DFT results

aluminum plutonium americium oxide Al<sub>2</sub>PuAmO<sub>6</sub> [Cm]; r2SCAN (remark: One compound that might be among its lowest competing phases, Pu9AmO20 (structure by analogy, space group P-1, with 30 atoms in its primitive cell), went uncalculated, so the energy above the hull may be too low); hull distance 6 meV/atom